transition-state theory with Eckart tunneling on PBE0-D3(BJ)//ωB97X-D3(BJ) run on oxidative addition (OA) of gaseous CH3CH2I to gaseous Ir(acac)(CO)2 giving gaseous Ir(C2H5)(acac)I(CO)2, acac: acetylacetonate (remark: the same calculation in ωB97M-V missed its lab check on rates; may be far slower at low pressure; backside and radical paths weren't searched) finished: decadic logarithm of the reaction rate constant in cm³ per molecule per second at 100 °C in the high-pressure limit = -38.0, decadic logarithm of the reaction rate constant in cm³ per molecule per second at 200 °C in the high-pressure limit = -33.2, decadic logarithm of the reaction rate constant in cm³ per molecule per second at 300 °C in the high-pressure limit = -30.0, decadic logarithm of the reaction rate constant in cm³ per molecule per second at 400 °C in the high-pressure limit = -27.7
r2SCAN+rVV10 on rev-vdW-DF2 geometries run on bare anatase TiO2(101), ordered monolayer of the phosphonic acid C11H25O4P (R-PO(OH)2 → RPO3H* + H*, R = 11-hydroxyundecyl, H* on a surface anion), 3.45 molecules per nm², 2 per cell (remark: not checked against measurements) finished: reaction energy per molecule relative to the uncoated surface and gas-phase molecules (negative = favorable) = -3.30 eV